Simulation summary

r2SCAN run on Mg3S5Se3Zn5 in P3m1 finished: volume = 21.9 Å³ per atom
optPBE-vdW run on K2Li4PSb in Pmm2 finished: lowest optical phonon at the zone centre (negative if imaginary) = 61.53 cm⁻¹
HSE06 run on AgGa2Zr in P4/mmm finished: volume = 17.6 Å³ per atom
AM05 run on Mg3O4Zn in R-3m, uniaxial strain ∥ [1-100]: -1.6% finished: calculated band gap = 3.39 eV
r2SCAN run on Mo5W in P4/mmm finished: density = 11.72 g/cm³, mean distance to the nearest neighbour = 2.730 Å, lattice constant a = 3.153 Å, lattice constant c = 9.461 Å, mean distance from the Mo site to its first shell of neighbours = 2.828 Å
MS2 run on Hf4C3N in Pm-3m finished: density of states within about 0.2 eV of the Fermi level = 0.172 states/eV per atom
r2SCAN run on Hf3ZrPd2 in P4mm finished: density of states within about 0.4 eV of the Fermi level = 0.645 states/eV per atom, highest zone-centre vibration of the computed cell = 208.7 cm⁻¹
PBEsol run on Ga2OSc6 in Fm-3m finished: energy of formation = -1.03 eV per atom